Computed values

Within PBEsol, La$_4$BiAs$_2$Te in Imma, orthorhombic is found to have a formation energy per atom of -1.44 eV atom⁻¹. Within RPA@r²SCAN, CO$_2$-III is found to have a formation energy per atom of -1.37 eV atom⁻¹. Within SevenNet-l3i5 (machine-learned potential), Ni$_3$AuCu$_2$Sn$_2$ in Amm2, orthorhombic is found to have a formation energy per atom of -0.09 eV atom⁻¹. Within MS2, SrTlO$_6$Cl in P312, trigonal (remark: doubtful: it includes the strain energy of another functional's geometry) is found to have a formation energy per atom of -0.42 eV atom⁻¹. Mo3Re5 in P4/mmm was studied in r2SCAN, where its formation energy per atom equals 0.12 eV atom⁻¹. YAu$_2$GaAl in P4/nmm, tetragonal was studied in SevenNet-l3i5 (machine-learned potential), where its formation energy per atom equals -0.68 eV atom⁻¹. Within PBEsol, Sr2CaPBi in P4/mmm, #123 is found to have a formation energy per atom of -0.94 eV atom⁻¹. C$_{18}$H$_{12}$N$_2$Se$_2$ in P$\bar{1}$, triclinic was studied in LDA (remark: doubtful: it includes the strain energy of another functional's geometry), where its formation energy per atom equals 0.00 eV atom⁻¹.